Computed values

## Ba2ZnO3 (space group P-3m1)
vdW-DF-C09 results
remark: doubtful: the cell is unstable against strain in DFT
c11: 35.97 GPa
c12: 163.8 GPa
c13: 67.18 GPa
c33: 158.0 GPa
c44: 32.08 GPa

## L12 Pd3V, spins up-up-down-down
DFT (LDA) results
magnetic moment: 0.00 Bohr magnetons per atom

## trigonal AlNaSe2 (space group No. 164)
SevenNet-0+D3(BJ) (machine-learned potential) results
minimum optical phonon frequency ω_min at the Γ point (imaginary modes negative): 118.7 1/cm

## tetragonal Ga6AuCa (space group No. 123), at 10 GPa
DFT-r2SCAN results
volume strain ε_V: -10.83 %

## C6H11NSe5 (space group P1)
r2SCAN+D3(BJ) results
calculated VBM–CBM gap: 1.65 eV

## trigonal AgTa2Te4 (space group No. 156)
rev-vdW-DF2 results
density of electronic states g(E) within roughly 0.2 eV on either side of the Fermi level: 0.618 states/eV per atom

## tetragonal TiAl2BaO6 (space group No. 123)
TASK results
hole effective mass (harmonic mean over directions): 1.974 m₀

## ZrTiTe4 (space group Cmc21), at 1.5 GPa
r2SCAN+rVV10 results
mean atomic volume: 28.2 Å^3/atom